Compound & Case & Method & Remark & Lattice thermal conductivity κ_L at 200 K [W/mK] & Lattice thermal conductivity κ_L at 400 K [W/mK] & Lattice thermal conductivity κ_L at 600 K [W/mK] \\
\hline
β-silicon carbide & iodine substitutional on carbon, 1×10²⁰ cm⁻³ of defects in the +3 charge state, neglecting phonon-carrier scattering & r2SCAN + T-matrix and Boltzmann transport & this method missed its lab check on dopants that give free carriers; the defect's scattering is probably a little low; may not be converged in the phonon mesh & 219 & 143 & 108 \\